Calculations on an O atom (bonded to 3 Ga; to 3 Ga and 1 Zn without the defect; 3.64 Å from the defect) at an O vacancy holding two H (charge 0; as two H on metals; the missing O was bonded to 2 Ga and 1 Zn; nearest metals Zn at 1.8 Å, Ga at 2.0 Å, Ga at 2.2 Å, In at 3.6 Å and Zn at 3.7 Å) in amorphous InGaZnO4 (cooled at 270 K/ps) with LAK on r2SCAN geometries (remark: such values missed their lab check; a learned potential made the glass; includes a lasting rearrangement of the glass) yield a nuclear quadrupole coupling constant C_Q of ¹⁷O of -4.67 MHz.